Simulation summary

Compound; System; Theory; Remark; Shortest bond length O-Ga [Å]; Longest bond length O-Ga [Å]; Bond length O-Si (to the adsorbate) [Å]
bare β-Ga2O3(010); "surface O atom (bonded to 2 Ga, and to Si of the adsorbate; 0.1 Å above the adsorbate-free surface's top heavy atom) beside reacted trisilylamine (split into H8NSi3 (on Ga and O) and H (on Ga)), coverage 0.73 per nm²"; r²SCAN+rVV10; "the surface is metastable, as it has a lower form; other products may be lower"; 1.98; 2.10; 1.64